Relaxed structures from a DFT study of Sc on C's site in C (Fd-3m)

They can include metastable forms and reference structures, such as a clean host or a free molecule. Learned potentials proposed many of the starting structures, and made any amorphous part.

A periodic cell (C215Sc, net moment 1 μB), relaxed in HSE06:
216
Lattice="0 0 10.6793 0 -10.6793 0 10.6793 0 0" pbc="T T T"
C 1.943 -4.678 0.141
C 0.439 -10.236 0.442
C 4.005 -10.233 0.445
C 7.566 -10.237 0.446
C 2.221 -8.461 0.444
C 9.338 -8.46 0.443
C 4.097 -6.777 0.352
C 0.429 -6.68 0.438
C 7.566 -6.676 0.445
C 9.336 -4.893 0.438
C 0.399 -3.071 0.428
C 7.568 -3.109 0.445
C 2.221 -1.327 0.439
C 5.787 -1.331 0.447
C 9.333 -1.323 0.442
C 5.802 -8.47 0.453
C 5.796 -4.898 0.451
C 3.996 -3.112 0.453
C 6.684 -9.353 1.335
C 10.217 -9.361 1.335
C 3.114 -9.346 1.336
C 1.303 -7.606 1.347
C 4.91 -7.58 1.327
C 8.453 -7.567 1.335
C 6.682 -5.786 1.34
C 10.226 -5.789 1.327
C 1.276 -3.964 1.286
C 8.455 -4.002 1.334
C 3.117 -2.215 1.332
C 6.697 -2.203 1.338
C 10.214 -2.204 1.329
C 1.333 -0.443 1.333
C 4.897 -0.442 1.336
C 8.453 -0.44 1.335
Sc 3.025 -5.462 1.425
C 4.955 -3.969 1.367
C 2.224 -10.236 2.226
C 5.789 -10.234 2.228
C 9.338 -10.241 2.224
C 0.414 -8.487 2.218
C 4.006 -8.461 2.229
C 7.568 -8.458 2.227
C 5.8 -6.677 2.233
C 9.341 -6.679 2.225
C 0.436 -4.905 2.21
C 7.573 -4.892 2.23
C 2.239 -3.109 2.211
C 5.833 -3.071 2.235
C 9.344 -3.111 2.222
C 0.444 -1.333 2.221
C 4.01 -1.327 2.228
C 7.576 -1.324 2.227
C 2.092 -6.86 2.358
C 4.309 -4.678 2.507
C 1.331 -9.356 3.119
C 4.897 -9.346 3.117
C 8.455 -9.347 3.117
C 3.102 -7.606 3.147
C 6.683 -7.567 3.119
C 10.225 -7.573 3.116
C 1.314 -5.821 3.136
C 8.459 -5.786 3.117
C 6.703 -3.996 3.132
C 10.238 -4.006 3.11
C 1.339 -2.229 3.111
C 4.91 -2.203 3.126
C 8.461 -2.22 3.117
C 3.117 -0.443 3.117
C 6.681 -0.439 3.119
C 10.235 -0.447 3.115
C 4.971 -5.782 3.187
C 3.163 -3.964 3.174
C 0.444 -10.239 4.006
C 4.008 -10.236 4.01
C 7.567 -10.232 4.007
C 2.232 -8.487 4.036
C 5.787 -8.456 4.008
C 9.342 -8.458 4.007
C 0.422 -6.678 4.027
C 4.011 -6.68 4.021
C 7.574 -6.677 4.013
C 2.239 -4.905 4.013
C 9.347 -4.896 4.006
C 0.451 -3.119 3.999
C 7.579 -3.108 4.013
C 2.229 -1.333 4.006
C 5.794 -1.323 4.013
C 9.349 -1.334 4.005
C 5.846 -4.897 4.065
C 4.022 -3.071 4.051
C 3.114 -9.361 4.912
C 6.677 -9.344 4.898
C 10.235 -9.347 4.895
C 1.333 -7.573 4.904
C 4.899 -7.569 4.903
C 8.457 -7.568 4.898
C 3.123 -5.789 4.903
C 6.707 -5.785 4.927
C 10.224 -5.789 4.905
C 1.34 -4.006 4.891
C 4.915 -3.997 4.922
C 8.463 -4.002 4.898
C 3.121 -2.204 4.915
C 6.682 -2.22 4.9
C 10.238 -2.225 4.891
C 1.334 -0.447 4.894
C 4.899 -0.44 4.901
C 8.457 -0.444 4.896
C 2.226 -10.241 5.791
C 5.787 -10.231 5.788
C 9.345 -10.234 5.784
C 0.443 -8.458 5.787
C 4.007 -8.46 5.791
C 7.565 -8.455 5.787
C 2.225 -6.679 5.788
C 5.792 -6.676 5.795
C 9.34 -6.676 5.789
C 0.444 -4.896 5.782
C 4.012 -4.893 5.793
C 7.579 -4.894 5.798
C 2.227 -3.111 5.785
C 5.795 -3.107 5.798
C 9.347 -3.113 5.782
C 0.445 -1.334 5.78
C 4.008 -1.323 5.796
C 7.568 -1.331 5.787
C 1.333 -9.347 6.674
C 4.897 -9.345 6.679
C 8.454 -9.345 6.675
C 3.115 -7.567 6.676
C 6.677 -7.567 6.679
C 10.231 -7.568 6.672
C 1.333 -5.786 6.67
C 4.898 -5.785 6.679
C 8.454 -5.785 6.675
C 3.116 -4.002 6.674
C 6.68 -4.001 6.681
C 10.231 -4.002 6.666
C 1.333 -2.22 6.668
C 4.899 -2.218 6.68
C 8.455 -2.222 6.674
C 3.115 -0.44 6.676
C 6.676 -0.443 6.677
C 10.233 -0.444 6.672
C 9.331 -4.894 7.55
C 0.437 -3.108 7.55
C 0.442 -10.232 7.562
C 4.004 -10.237 7.564
C 7.564 -10.233 7.566
C 2.223 -8.458 7.561
C 5.785 -8.456 7.566
C 9.342 -8.455 7.564
C 0.437 -6.677 7.555
C 4.005 -6.676 7.563
C 7.567 -6.674 7.562
C 2.22 -4.892 7.556
C 5.788 -4.894 7.566
C 4.005 -3.109 7.561
C 7.563 -3.111 7.566
C 2.223 -1.324 7.553
C 5.785 -1.332 7.569
C 9.342 -1.331 7.561
C 3.115 -9.353 8.445
C 1.33 -7.567 8.446
C 3.109 -5.786 8.447
C 6.683 -5.786 8.446
C 10.203 -5.785 8.422
C 1.318 -3.996 8.426
C 8.448 -4.001 8.449
C 3.112 -2.203 8.432
C 10.229 -2.22 8.447
C 1.331 -0.439 8.448
C 6.673 -9.344 8.456
C 10.231 -9.344 8.452
C 4.895 -7.566 8.451
C 8.45 -7.567 8.453
C 4.893 -4.004 8.453
C 6.673 -2.223 8.457
C 4.895 -0.443 8.456
C 8.452 -0.443 8.453
C 2.222 -10.234 9.34
C 5.784 -10.234 9.346
C 9.341 -10.231 9.342
C 0.442 -8.456 9.342
C 3.997 -8.47 9.327
C 7.563 -8.456 9.344
C 2.217 -6.677 9.329
C 5.802 -6.67 9.327
C 9.334 -6.676 9.337
C 0.385 -4.897 9.283
C 3.999 -4.898 9.333
C 7.563 -4.894 9.341
C 2.215 -3.071 9.296
C 5.782 -3.116 9.347
C 9.331 -3.107 9.335
C 0.437 -1.323 9.335
C 4.003 -1.331 9.343
C 7.56 -1.332 9.344
C 1.333 -9.346 10.233
C 4.895 -9.347 10.234
C 8.45 -9.345 10.232
C 3.122 -7.58 10.219
C 6.678 -7.566 10.234
C 10.226 -7.569 10.23
C 1.263 -5.782 10.158
C 4.91 -5.802 10.219
C 8.45 -5.785 10.231
C 3.083 -3.969 10.174
C 6.676 -4.004 10.237
C 10.207 -3.997 10.215
C 1.323 -2.203 10.219
C 4.893 -2.227 10.236
C 8.449 -2.218 10.23
C 3.114 -0.442 10.232
C 6.673 -0.443 10.234
C 10.228 -0.44 10.23

A periodic cell (C215Sc, charge +1), relaxed in HSE06:
216
Lattice="0 0 10.6793 0 -10.6793 0 10.6793 0 0" pbc="T T T"
C 1.992 -4.574 0.125
C 4.133 -6.773 0.346
C 0.44 -10.236 0.446
C 4.008 -10.237 0.445
C 7.569 -10.237 0.446
C 9.341 -8.455 0.448
C 7.564 -6.675 0.445
C 5.791 -4.892 0.443
C 9.334 -4.889 0.44
C 0.399 -3.066 0.422
C 4.012 -3.096 0.44
C 7.565 -3.109 0.442
C 2.223 -1.325 0.439
C 5.79 -1.329 0.443
C 9.333 -1.324 0.442
C 2.234 -8.468 0.453
C 5.806 -8.476 0.451
C 0.436 -6.662 0.458
C 3.119 -9.354 1.342
C 6.686 -9.356 1.335
C 10.214 -9.364 1.337
C 4.922 -7.586 1.327
C 8.451 -7.567 1.336
Sc 2.745 -5.786 1.333
C 6.676 -5.784 1.335
C 10.221 -5.784 1.335
C 4.922 -3.984 1.343
C 8.451 -4.002 1.334
C 1.302 -3.946 1.303
C 3.118 -2.215 1.328
C 6.685 -2.213 1.335
C 10.214 -2.205 1.333
C 1.332 -0.445 1.335
C 4.898 -0.445 1.335
C 8.45 -0.445 1.335
C 1.302 -7.623 1.368
C 2.223 -10.244 2.231
C 5.79 -10.24 2.227
C 9.333 -10.245 2.229
C 0.399 -8.503 2.248
C 4.012 -8.473 2.23
C 7.565 -8.459 2.228
C 5.791 -6.677 2.228
C 9.334 -6.679 2.23
C 0.436 -4.907 2.213
C 7.564 -4.894 2.225
C 2.234 -3.101 2.217
C 5.806 -3.093 2.219
C 9.341 -3.114 2.222
C 0.44 -1.333 2.224
C 4.008 -1.332 2.225
C 7.569 -1.332 2.224
C 4.131 -4.797 2.323
C 1.992 -6.995 2.546
C 1.325 -9.375 3.135
C 4.9 -9.354 3.12
C 8.448 -9.351 3.119
C 6.677 -7.567 3.117
C 10.209 -7.579 3.13
C 4.922 -5.776 3.136
C 8.451 -5.786 3.117
C 3.139 -3.987 3.132
C 6.68 -4.003 3.117
C 10.236 -4.006 3.114
C 1.334 -2.224 3.112
C 4.899 -2.219 3.116
C 8.454 -2.226 3.116
C 10.228 -0.452 3.118
C 3.116 -0.45 3.118
C 6.676 -0.448 3.117
C 3.128 -7.635 3.186
C 1.302 -5.817 3.174
C 0.436 -10.251 4.016
C 4.008 -10.244 4.012
C 7.562 -10.238 4.008
C 5.787 -8.457 4.008
C 9.33 -8.465 4.016
C 4.012 -6.679 4.024
C 7.565 -6.677 4.01
C 2.234 -4.903 4.018
C 5.806 -4.9 4.026
C 9.341 -4.898 4.006
C 0.448 -3.118 4.002
C 4.005 -3.096 4.023
C 7.566 -3.115 4.005
C 2.225 -1.337 4.007
C 5.787 -1.335 4.006
C 9.342 -1.339 4.005
C 2.218 -8.516 4.066
C 0.399 -6.697 4.054
C 3.118 -9.374 4.925
C 10.228 -9.352 4.902
C 6.674 -9.347 4.898
C 1.325 -7.584 4.926
C 4.9 -7.57 4.904
C 8.448 -7.569 4.902
C 3.118 -5.791 4.905
C 6.685 -5.784 4.907
C 10.214 -5.787 4.914
C 1.334 -4.007 4.895
C 4.899 -4.004 4.9
C 8.454 -4.004 4.894
C 3.117 -2.216 4.903
C 6.675 -2.226 4.894
C 10.233 -2.227 4.892
C 1.332 -0.453 4.9
C 4.898 -0.448 4.898
C 8.452 -0.448 4.896
C 2.223 -10.248 5.798
C 5.785 -10.236 5.786
C 9.34 -10.238 5.788
C 0.436 -8.465 5.801
C 4.008 -8.461 5.795
C 7.562 -8.457 5.789
C 2.223 -6.68 5.795
C 5.79 -6.676 5.79
C 9.333 -6.678 5.795
C 0.44 -4.895 5.787
C 4.008 -4.894 5.787
C 7.569 -4.895 5.788
C 2.225 -3.112 5.783
C 5.787 -3.113 5.785
C 9.342 -3.114 5.78
C 0.442 -1.337 5.783
C 4.005 -1.331 5.788
C 7.563 -1.335 5.784
C 1.332 -9.349 6.683
C 4.898 -9.347 6.678
C 8.452 -9.346 6.678
C 3.116 -7.568 6.679
C 6.676 -7.566 6.678
C 10.228 -7.568 6.681
C 1.332 -5.784 6.675
C 4.898 -5.784 6.675
C 8.45 -5.784 6.675
C 3.116 -4.001 6.67
C 6.676 -4.002 6.672
C 10.228 -4.001 6.668
C 1.332 -2.22 6.667
C 4.898 -2.222 6.671
C 8.452 -2.223 6.672
C 3.116 -0.445 6.675
C 6.675 -0.445 6.675
C 10.231 -0.445 6.675
C 0.436 -3.104 7.548
C 0.442 -10.232 7.567
C 4.006 -10.238 7.561
C 7.563 -10.234 7.565
C 2.225 -8.457 7.567
C 5.787 -8.456 7.565
C 9.342 -8.455 7.569
C 0.44 -6.674 7.563
C 4.008 -6.675 7.562
C 7.569 -6.674 7.562
C 2.223 -4.889 7.555
C 5.79 -4.893 7.559
C 9.333 -4.891 7.554
C 4.008 -3.108 7.555
C 7.562 -3.112 7.561
C 2.223 -1.321 7.551
C 5.785 -1.333 7.563
C 9.34 -1.331 7.561
C 3.117 -9.353 8.446
C 4.9 -7.565 8.449
C 3.119 -5.778 8.444
C 6.686 -5.785 8.443
C 10.214 -5.782 8.435
C 1.325 -3.985 8.424
C 4.9 -3.999 8.445
C 8.448 -4 8.448
C 3.118 -2.195 8.425
C 10.228 -2.217 8.447
C 1.332 -0.437 8.45
C 6.675 -9.343 8.455
C 10.233 -9.342 8.457
C 1.334 -7.562 8.454
C 8.454 -7.565 8.456
C 6.674 -2.222 8.452
C 4.898 -0.442 8.452
C 8.452 -0.442 8.453
C 2.225 -10.232 9.342
C 5.787 -10.234 9.343
C 9.342 -10.23 9.344
C 0.448 -8.451 9.348
C 4.005 -8.473 9.326
C 7.566 -8.454 9.345
C 2.234 -6.666 9.331
C 5.806 -6.669 9.323
C 9.341 -6.671 9.344
C 0.399 -4.872 9.296
C 4.012 -4.89 9.326
C 7.565 -4.892 9.339
C 2.218 -3.053 9.283
C 5.787 -3.112 9.341
C 9.33 -3.104 9.334
C 0.436 -1.318 9.334
C 4.008 -1.325 9.338
C 7.562 -1.331 9.342
C 1.334 -9.344 10.237
C 4.9 -9.35 10.234
C 8.454 -9.343 10.234
C 3.14 -7.582 10.217
C 6.68 -7.566 10.233
C 10.236 -7.563 10.236
C 1.302 -5.752 10.176
C 4.922 -5.793 10.213
C 8.451 -5.783 10.232
C 6.677 -4.002 10.232
C 10.209 -3.989 10.219
C 3.128 -3.934 10.164
C 1.325 -2.194 10.215
C 4.9 -2.215 10.229
C 8.448 -2.218 10.23
C 3.116 -0.44 10.231
C 6.676 -0.442 10.232
C 10.228 -0.438 10.231

A periodic cell (C215Sc, charge +1), relaxed in HSE06:
216
Lattice="0 0 10.6793 0 -10.6793 0 10.6793 0 0" pbc="T T T"
C 1.903 -4.663 0.124
C 4.102 -6.803 0.346
C 0.439 -10.236 0.442
C 4.004 -10.235 0.444
C 7.567 -10.239 0.445
C 2.222 -8.462 0.442
C 9.338 -8.461 0.443
C 0.426 -6.683 0.44
C 7.567 -6.679 0.444
C 9.334 -4.894 0.439
C 0.395 -3.07 0.422
C 7.566 -3.111 0.445
C 2.219 -1.326 0.439
C 5.785 -1.333 0.448
C 9.333 -1.325 0.441
C 5.806 -8.477 0.45
C 5.797 -4.904 0.453
C 3.992 -3.107 0.457
C 6.686 -9.356 1.334
C 10.222 -9.356 1.334
C 3.114 -9.347 1.334
C 1.313 -7.593 1.342
C 4.915 -7.593 1.326
C 8.454 -7.569 1.334
C 6.684 -5.789 1.341
C 10.224 -5.789 1.327
Sc 3.114 -5.416 1.335
C 1.275 -3.973 1.302
C 8.454 -4.002 1.334
C 3.114 -2.213 1.334
C 6.693 -2.206 1.337
C 10.214 -2.206 1.332
C 1.332 -0.442 1.333
C 4.896 -0.442 1.336
C 8.454 -0.442 1.334
C 4.953 -3.973 1.367
C 2.224 -10.235 2.225
C 5.789 -10.235 2.227
C 9.341 -10.239 2.223
C 0.423 -8.477 2.218
C 4.007 -8.462 2.227
C 7.569 -8.461 2.226
C 5.803 -6.683 2.229
C 9.341 -6.679 2.225
C 0.431 -4.904 2.216
C 7.574 -4.894 2.23
C 2.237 -3.107 2.212
C 5.833 -3.07 2.247
C 9.342 -3.111 2.223
C 0.443 -1.333 2.221
C 4.009 -1.326 2.229
C 7.574 -1.325 2.228
C 2.126 -6.803 2.323
C 4.325 -4.663 2.545
C 1.332 -9.351 3.116
C 4.896 -9.347 3.116
C 8.457 -9.347 3.116
C 3.106 -7.593 3.135
C 6.683 -7.571 3.119
C 10.228 -7.57 3.115
C 1.317 -5.81 3.131
C 8.459 -5.787 3.117
C 6.705 -3.996 3.134
C 10.233 -4.005 3.111
C 1.335 -2.228 3.113
C 4.909 -2.2 3.129
C 8.461 -2.219 3.118
C 3.115 -0.442 3.116
C 6.681 -0.439 3.118
C 10.235 -0.445 3.115
C 4.965 -5.799 3.185
C 3.147 -3.973 3.173
C 0.445 -10.237 4.004
C 4.007 -10.236 4.009
C 7.568 -10.232 4.007
C 2.23 -8.477 4.026
C 5.787 -8.458 4.007
C 9.344 -8.458 4.006
C 0.426 -6.676 4.023
C 4.009 -6.683 4.023
C 7.574 -6.678 4.011
C 2.232 -4.904 4.017
C 9.346 -4.896 4.006
C 0.448 -3.119 4.001
C 7.58 -3.107 4.015
C 2.227 -1.333 4.005
C 5.795 -1.321 4.015
C 9.348 -1.333 4.005
C 5.845 -4.889 4.066
C 4.027 -3.07 4.053
C 3.114 -9.356 4.906
C 6.677 -9.345 4.897
C 10.235 -9.346 4.893
C 1.333 -7.57 4.899
C 4.899 -7.571 4.904
C 8.457 -7.569 4.897
C 3.121 -5.789 4.904
C 6.704 -5.789 4.924
C 10.225 -5.788 4.902
C 1.337 -4.005 4.894
C 4.914 -3.996 4.925
C 8.462 -4.003 4.899
C 3.116 -2.206 4.913
C 6.681 -2.22 4.901
C 10.236 -2.224 4.892
C 1.333 -0.445 4.893
C 4.898 -0.439 4.901
C 8.457 -0.444 4.895
C 2.225 -10.239 5.787
C 5.787 -10.232 5.788
C 9.344 -10.234 5.783
C 0.443 -8.458 5.784
C 4.006 -8.461 5.79
C 7.565 -8.456 5.786
C 2.224 -6.679 5.787
C 5.791 -6.678 5.794
C 9.34 -6.676 5.787
C 0.442 -4.896 5.782
C 4.01 -4.894 5.794
C 7.577 -4.894 5.797
C 2.225 -3.111 5.786
C 5.795 -3.107 5.8
C 9.346 -3.112 5.782
C 0.444 -1.333 5.779
C 4.008 -1.325 5.794
C 7.567 -1.331 5.787
C 1.332 -9.347 6.671
C 4.896 -9.347 6.677
C 8.454 -9.346 6.674
C 3.114 -7.569 6.674
C 6.677 -7.569 6.677
C 10.231 -7.569 6.671
C 1.331 -5.787 6.669
C 4.897 -5.787 6.679
C 8.454 -5.787 6.674
C 3.114 -4.002 6.674
C 6.679 -4.003 6.682
C 10.229 -4.003 6.666
C 1.331 -2.219 6.667
C 4.898 -2.219 6.681
C 8.454 -2.223 6.674
C 3.114 -0.442 6.674
C 6.675 -0.444 6.677
C 10.232 -0.444 6.671
C 0.434 -3.107 7.548
C 0.442 -10.232 7.56
C 4.003 -10.239 7.561
C 7.563 -10.234 7.564
C 2.222 -8.461 7.558
C 5.785 -8.458 7.564
C 9.342 -8.456 7.562
C 0.437 -6.678 7.554
C 4.004 -6.679 7.561
C 7.567 -6.676 7.561
C 2.219 -4.894 7.554
C 5.786 -4.896 7.566
C 9.33 -4.894 7.551
C 4.003 -3.111 7.562
C 7.562 -3.112 7.566
C 2.221 -1.325 7.553
C 5.784 -1.333 7.568
C 9.34 -1.331 7.56
C 3.114 -9.356 8.442
C 1.329 -7.571 8.444
C 4.895 -7.57 8.449
C 3.107 -5.789 8.444
C 6.682 -5.788 8.446
C 10.204 -5.789 8.424
C 1.314 -3.996 8.423
C 8.446 -4.003 8.449
C 3.112 -2.206 8.434
C 10.226 -2.22 8.447
C 1.33 -0.439 8.447
C 6.673 -9.346 8.455
C 10.231 -9.345 8.451
C 8.451 -7.569 8.451
C 4.891 -4.005 8.454
C 6.671 -2.224 8.456
C 4.895 -0.445 8.455
C 8.451 -0.444 8.453
C 2.221 -10.236 9.339
C 5.784 -10.237 9.344
C 9.34 -10.232 9.341
C 0.441 -8.458 9.341
C 3.998 -8.477 9.322
C 7.564 -8.458 9.342
C 2.219 -6.683 9.325
C 5.803 -6.676 9.325
C 9.334 -6.678 9.337
C 0.383 -4.889 9.282
C 3.996 -4.904 9.33
C 7.562 -4.896 9.342
C 2.201 -3.07 9.295
C 5.781 -3.119 9.347
C 9.327 -3.107 9.333
C 0.434 -1.321 9.333
C 4.001 -1.333 9.343
C 7.559 -1.333 9.343
C 4.896 -9.351 10.232
C 1.332 -9.347 10.231
C 8.451 -9.347 10.232
C 3.122 -7.593 10.213
C 6.679 -7.57 10.233
C 10.224 -7.571 10.228
C 1.264 -5.799 10.163
C 4.911 -5.81 10.216
C 8.449 -5.787 10.23
C 3.082 -3.973 10.175
C 6.674 -4.005 10.236
C 10.203 -3.996 10.214
C 1.319 -2.2 10.219
C 4.893 -2.228 10.235
C 8.447 -2.219 10.23
C 3.113 -0.442 10.231
C 6.673 -0.445 10.233
C 10.227 -0.439 10.229

A periodic cell (C215Sc, charge -1), relaxed in HSE06:
216
Lattice="0 0 10.6793 0 -10.6793 0 10.6793 0 0" pbc="T T T"
C 4.209 -6.876 0.24
C 2.02 -4.687 0.24
C 0.44 -10.234 0.444
C 4.007 -10.236 0.442
C 7.574 -10.24 0.444
C 2.228 -8.459 0.447
C 5.823 -8.49 0.447
C 9.341 -8.456 0.444
C 0.437 -6.668 0.447
C 7.569 -6.674 0.442
C 5.792 -4.894 0.447
C 9.34 -4.889 0.442
C 0.406 -3.073 0.447
C 4.002 -3.104 0.447
C 7.568 -3.107 0.444
C 2.222 -1.327 0.442
C 5.789 -1.328 0.444
C 9.335 -1.322 0.444
C 6.695 -9.362 1.331
C 10.214 -9.362 1.337
C 3.115 -9.346 1.334
C 4.937 -7.604 1.306
C 8.454 -7.564 1.334
Sc 3.115 -5.781 1.334
C 6.68 -5.781 1.334
C 10.229 -5.781 1.334
C 1.292 -3.959 1.306
C 8.454 -3.999 1.334
C 3.115 -2.216 1.334
C 6.695 -2.201 1.337
C 10.214 -2.201 1.331
C 1.333 -0.442 1.334
C 4.897 -0.442 1.334
C 8.454 -0.442 1.334
C 1.292 -7.604 1.363
C 4.937 -3.959 1.363
C 2.222 -10.236 2.227
C 5.789 -10.234 2.224
C 9.335 -10.24 2.224
C 0.406 -8.49 2.221
C 4.002 -8.459 2.221
C 7.568 -8.456 2.224
C 5.792 -6.668 2.221
C 9.34 -6.674 2.227
C 0.437 -4.894 2.221
C 7.569 -4.889 2.227
C 2.228 -3.104 2.221
C 5.823 -3.073 2.221
C 9.341 -3.107 2.224
C 0.44 -1.328 2.224
C 4.007 -1.327 2.227
C 7.574 -1.322 2.224
C 2.02 -6.876 2.429
C 4.209 -4.687 2.429
C 1.327 -9.357 3.122
C 4.894 -9.342 3.113
C 8.452 -9.344 3.117
C 6.676 -7.561 3.113
C 10.219 -7.569 3.122
C 8.454 -5.781 3.116
C 6.69 -3.994 3.122
C 10.233 -4.002 3.113
C 1.335 -2.22 3.113
C 4.902 -2.206 3.122
C 8.457 -2.219 3.117
C 3.115 -0.442 3.116
C 6.678 -0.44 3.117
C 10.231 -0.444 3.117
C 3.086 -7.604 3.156
C 1.292 -5.81 3.156
C 4.937 -5.753 3.156
C 3.143 -3.959 3.156
C 0.441 -10.238 4.008
C 4.005 -10.234 4.009
C 7.564 -10.23 4.005
C 2.228 -8.49 4.043
C 9.338 -8.455 4.008
C 5.783 -8.45 4.003
C 0.406 -6.668 4.043
C 4.002 -6.668 4.012
C 7.568 -6.672 4.009
C 2.228 -4.894 4.012
C 5.823 -4.895 4.043
C 9.341 -4.891 4.009
C 0.446 -3.113 4.003
C 4.002 -3.073 4.043
C 7.571 -3.107 4.008
C 2.225 -1.328 4.009
C 5.789 -1.325 4.008
C 9.345 -1.332 4.005
C 3.112 -9.362 4.915
C 6.674 -9.341 4.893
C 10.232 -9.344 4.896
C 1.327 -7.569 4.91
C 4.894 -7.561 4.895
C 8.452 -7.564 4.897
C 3.115 -5.781 4.899
C 6.695 -5.778 4.915
C 10.214 -5.784 4.915
C 1.336 -4.002 4.895
C 4.902 -3.994 4.91
C 8.457 -3.999 4.897
C 3.118 -2.201 4.915
C 6.677 -2.219 4.896
C 10.235 -2.222 4.893
C 1.332 -0.444 4.897
C 4.897 -0.44 4.897
C 8.454 -0.442 4.895
C 2.225 -10.24 5.793
C 5.786 -10.23 5.783
C 9.343 -10.232 5.785
C 0.441 -8.455 5.79
C 4.005 -8.456 5.787
C 7.564 -8.453 5.783
C 2.222 -6.674 5.788
C 5.789 -6.672 5.787
C 9.335 -6.671 5.793
C 0.44 -4.891 5.787
C 4.007 -4.889 5.788
C 7.574 -4.892 5.793
C 2.225 -3.107 5.787
C 5.789 -3.107 5.79
C 9.345 -3.11 5.783
C 0.444 -1.332 5.783
C 4.005 -1.322 5.793
C 7.565 -1.331 5.785
C 1.332 -9.344 6.676
C 4.897 -9.344 6.672
C 8.454 -9.342 6.674
C 3.115 -7.564 6.674
C 6.678 -7.564 6.672
C 10.231 -7.564 6.676
C 1.333 -5.781 6.674
C 4.897 -5.781 6.674
C 8.454 -5.781 6.674
C 3.115 -3.999 6.674
C 6.678 -3.999 6.676
C 10.231 -3.999 6.672
C 1.332 -2.219 6.672
C 4.897 -2.219 6.676
C 8.454 -2.221 6.674
C 3.115 -0.442 6.674
C 6.676 -0.442 6.674
C 10.233 -0.442 6.674
C 0.444 -10.23 7.564
C 4.005 -10.24 7.555
C 7.565 -10.232 7.563
C 2.225 -8.456 7.561
C 5.789 -8.455 7.557
C 9.345 -8.453 7.564
C 0.44 -6.672 7.561
C 4.007 -6.674 7.559
C 7.574 -6.671 7.555
C 2.222 -4.889 7.559
C 5.789 -4.891 7.561
C 9.335 -4.892 7.555
C 0.441 -3.107 7.557
C 4.005 -3.107 7.561
C 7.564 -3.11 7.564
C 2.225 -1.322 7.555
C 5.786 -1.332 7.564
C 9.343 -1.331 7.563
C 3.118 -9.362 8.433
C 4.902 -7.569 8.438
C 3.115 -5.781 8.448
C 6.695 -5.784 8.433
C 10.214 -5.778 8.433
C 1.327 -3.994 8.438
C 3.112 -2.201 8.433
C 6.677 -9.344 8.451
C 10.235 -9.341 8.454
C 1.335 -7.561 8.453
C 8.457 -7.564 8.451
C 4.894 -4.002 8.453
C 8.452 -3.999 8.451
C 6.674 -2.222 8.454
C 10.232 -2.219 8.451
C 1.332 -0.44 8.451
C 4.897 -0.444 8.451
C 8.454 -0.442 8.453
C 2.225 -10.234 9.339
C 5.789 -10.238 9.339
C 9.345 -10.23 9.342
C 4.002 -8.49 9.305
C 7.571 -8.455 9.339
C 0.446 -8.45 9.345
C 2.228 -6.668 9.336
C 5.823 -6.668 9.305
C 9.341 -6.672 9.339
C 0.406 -4.895 9.305
C 4.002 -4.894 9.336
C 7.568 -4.891 9.339
C 2.228 -3.073 9.305
C 5.783 -3.113 9.345
C 9.338 -3.107 9.339
C 0.441 -1.325 9.339
C 4.005 -1.328 9.339
C 7.564 -1.332 9.342
C 4.902 -9.357 10.226
C 1.335 -9.342 10.234
C 8.457 -9.344 10.231
C 3.143 -7.604 10.191
C 6.69 -7.569 10.226
C 10.233 -7.561 10.234
C 1.292 -5.753 10.191
C 4.937 -5.81 10.191
C 8.454 -5.781 10.231
C 3.086 -3.959 10.191
C 6.676 -4.002 10.234
C 10.219 -3.994 10.226
C 1.327 -2.206 10.226
C 4.894 -2.22 10.234
C 8.452 -2.219 10.231
C 3.115 -0.442 10.231
C 6.678 -0.444 10.231
C 10.231 -0.44 10.231
